Crystal  Space group  Functional  R at λ = 450 nm [%]  R at λ = 550 nm [%]  R at λ = 633 nm [%]  R at λ = 650 nm [%]
FePt (iron platinum)  Pmma  r2SCAN  58  61  58  58